Calculated properties

HSE06@PBE run on CuPt-ordered InGaP2 (R3m), +1.5% biaxial strain in the (0001) plane, other dimensions held finished: calculated smallest direct gap = 1.052 eV; vs experimental value: unstrained Ga0.5In0.5P (CuPt-ordered, R3m): band gap 1.85 eV (298 K, ordered alloy, smallest gap observed)
PBE0 run on InScO3 (No. 194) finished: calculated smallest direct gap = 4.664 eV
vdW-DF-cx run on LaYSc2O6 (No. 8) finished: calculated smallest direct gap = 3.417 eV
GW (G0W0@PBE) run on NaBrF (No. 139), at 4.5 GPa finished: calculated smallest direct gap = 3.552 eV
GW (G0W0@PBE) run on YNbO4 (No. 115) finished: calculated smallest direct gap = 3.272 eV; vs experimental value: YNbO4 (C2/c): optical gap 4.3 eV (luminescence excitation spectrum)
GGA-PBEsol run on GaAlN2 (No. 156) finished: calculated smallest direct gap = 2.578 eV
HSE run on CuInO2 (No. 194), on the lattice of CuGaO2 finished: calculated smallest direct gap = 3.457 eV
HSEsol run on AlNbO4 (No. 115) finished: calculated smallest direct gap = 3.603 eV